First-principles data

rhombohedral LaCuAl4Ge2 (R-3m, rhombohedral); PBEsol; elastic constant C33 156.6 GPa; elastic constant C44 54.12 GPa; Poisson's ratio (Hill average) 0.239; longitudinal speed of sound in a polycrystal 5.699 km/s; transverse speed of sound in a polycrystal 3.336 km/s; elastic Debye temperature 409.3 K
monoclinic Sn2S3Se (C2/m, monoclinic); rev-vdW-DF2; mean distance from the Sn site to its 6 nearest neighbours 2.630 Å